{"compound": "Sr2CaP4", "space_group": "Fdd2", "method": "r²SCAN+rVV10", "electron density-of-states effective mass [mₑ]": 0.80, "effective density of states for electrons at T = 300 K [per cm³]": 1.8e+19, "spacing of the two lowest CBs [eV]": 0.00, "hole effective mass m_h* [mₑ]": 1.7, "valence-band density-of-states effective mass [mₑ]": 3.7, "effective valence band density of states (300 K) [per cm³]": 1.8e+20}